Simulation summary

With GGA-PBE, we obtain for Ba₂NbZrO₆ (space group P4/mmm) (+4.5% shear strain between [110] and [001]) a density of states within about 0.2 eV of the Fermi level of 0.234 states/eV per atom, an energy relative to the unstrained cell of 7.346 meV/atom and a shear stress of 3.570 GPa.
With r²SCAN, we obtain for Mn2Ti4O9F2 (space group C2/m) a magnetic moment of 0.00 μB per atom.
Calculations on WMoS6 (space group Amm2) with rVV10 (remark: without LO-TO splitting) yield a highest zone-center phonon of 517 cm⁻¹.
With GGA-PBEsol, we obtain for MgCuBi (space group P4/nmm) a density of states within about 0.2 eV of the Fermi level of 0.196 states/eV per atom.